First-principles data

## Fe4CoRh in C2/m
r²SCAN results
resistivity times mean free path along worst axis: 12.4 ×10⁻¹⁶ Ω m²
spin polarisation of current: 57 %